Calculated properties

1. reaction Ru(C2H5)Cp(CO)2* → Ru(C2H5)Cp(CO)* + CO* on Ru(0001) precovered with 1.3 (Cp) per nm², slab area 1.59 × 10⁻¹⁴ cm² per cell: optB88-vdW//rev-vdW-DF2 (remark: the same calculation in rev-vdW-DF2 missed its lab check on clean surfaces' barriers) activation energy (E_a) relative to the adsorbed reactant state 0.01 eV, E_TS relative to the gas-phase reactant -2.69 eV, change in transition-state energy from the clean surface, with both energies relative to the gas -0.10 eV